Simulation summary

| Compound | Space group | System | Functional | Remark | Result |
|---|---|---|---|---|---|
| zinc-blende SnSi | - | (111) biaxial strain, ε = -3% | GFN1-xTB (tight binding) | without LO-TO splitting | highest phonon wavenumber at q = 0 (without LO–TO splitting) 376 cm⁻¹ |
| Al₂AsSb | R3m | (101̄0) biaxial strain, ε = +1.6% | revPBE+D3(BJ) | - | lowest Γ-point phonon frequency excluding acoustic modes (imaginary reported as negative) 59.14 cm⁻¹ |
| intermetallic FeCoNi₂ | I4̄m2 | - | EAM (force field) | - | C44 113.3 GPa; isotropic Poisson ratio (VRH) 0.326; aggregate compressional wave velocity VP 5.316 km/s; polycrystalline shear wave velocity 2.701 km/s; elastic-constant Debye temperature TD 403.5 K |
| In₆PSb₅ | P4̄m2 | - | PET-OMat-S (machine-learned potential) | - | average volume per atom 34.7 Å^3/atom |
| lutetium aluminum oxide (LuAl₃O₆) | R3 | - | PBEsol | - | elastic-constant Debye temperature TD 655.8 K |
| Si₇C | P4̄3m | +5.4% shear, axes [110] and [001] | PBEsol | - | near-Fermi-level density of states (DOS, window half-width ≈ 0.2 eV) 0.090 states/eV per atom; strain energy per atom 13.20 meV atom⁻¹; shear stress σs 4.444 GPa |
| niobium tungsten telluride (NbWTe₄) | P6̄m2 | (0001) biaxial strain, ε = -2% | PBEsol | - | near-Fermi-level density of states (DOS, window half-width ≈ 0.2 eV) 0.680 states/eV per atom |
| gold indium tin antimonide (Au₂InSnSb₂) | R3m | -0.75% [0001] uniaxial strain | PET-OMAD-S (machine-learned potential) | - | strain energy per atom 0.591 meV atom⁻¹; uniaxial normal stress (compression negative) -0.157 GPa |
| MgHfBi2 | R-3m | - | PBE | - | lowest Γ-point phonon frequency excluding acoustic modes (imaginary reported as negative) 78.23 cm⁻¹ |
| titanium iridium oxide (TiIrO₄) | P2₁/c | -1.5% [001] uniaxial strain | PBEsol | - | unit-cell parameter a 5.490 Å; unit cell dimension b 4.666 Å; lattice parameter c 5.375 Å; D_calc 8.030 g/cm³; mean nearest-neighbor separation 1.940 Å; minimum first-shell coordination distance d_min of O 1.934 Å |
| tin oxide (SnO) | - | sheet, isotropic in-plane strain of +1% | SevenNet-l3i5 (machine-learned potential) | - | lowest Γ-point phonon frequency excluding acoustic modes (imaginary reported as negative) 89.57 cm⁻¹ |
| C40 TaGe₂ | - | +3% [0001] uniaxial strain | PBEsol | doubtful | strain energy per atom 16.54 meV atom⁻¹ |
| CoNiSn4 | R-3m | - | PBE | - | near-Fermi-level density of states (DOS, window half-width ≈ 0.2 eV) 0.356 states/eV per atom |
| Cu₂SbBr | P3m1 | - | PBEsol+D3 | - | near-Fermi-level density of states (DOS, window half-width ≈ 0.4 eV) 0.407 states/eV per atom |
| In3PAsSb | Cm | - | PET-MAD-S 1.6 (machine-learned potential) | - | average volume per atom 29.4 Å^3/atom |
| In₄SbP₃ | P4̄3m | biaxially strained by +4.5% in the (001) plane, cell otherwise fixed | GFN1-xTB (tight binding) | - | strain energy per atom 42.42 meV atom⁻¹; ⟨σ∥⟩ (tension positive) 4.834 GPa |
| Ag2CdSn | P3m1 | +1.5% biaxial strain in the (10-10) plane | PBE | doubtful | strain energy per atom -1.093 meV atom⁻¹ |
| intermetallic PdAuIn₈ | C222 | - | vdW-DF-C09 | - | near-Fermi-level density of states (DOS, window half-width ≈ 0.2 eV) 0.442 states/eV per atom |
| cubic perovskite CsMgF₃ | - | biaxially strained by +2.4% in the (001) plane, cell otherwise fixed | HSE06@PBE | - | calculated E_gap 8.80 eV |
| platinum oxide (PtO₂) | - | sheet | rSCAN | - | lowest Γ-point phonon frequency excluding acoustic modes (imaginary reported as negative) 506.0 cm⁻¹ |
| tantalum niobium vanadium oxide (Ta₂NbVO₁₀) | Pm | +1% [100] uniaxial strain | r²SCAN | - | strain energy per atom 0.781 meV atom⁻¹; uniaxial normal stress (compression negative) 2.082 GPa |
| mercury zinc sulfide (HgZn₄S₅) | R3m | -0.5% [11̄00] uniaxial strain | MACE-MPA-0 (machine-learned potential) | - | average volume per atom 21.4 Å^3/atom |
| Pb₃P₂As₄I₄ | P3m1 | - | PBE | - | E_f 0.13 eV per atom |
| zircon-type LuVO4 | I41/amd | +4.5% uniaxial strain along [001] | r²SCAN | - | direction-averaged hole mass mh (harmonic mean) 4.393 mₑ; strain energy per atom 18.81 meV atom⁻¹; uniaxial normal stress (compression negative) 9.909 GPa |